compound; symmetry; case; theory; mean atomic volume [Å^3/atom]
AlNbO4; Cmmm; +2% isotropic strain within the (100) plane; HSE06; 11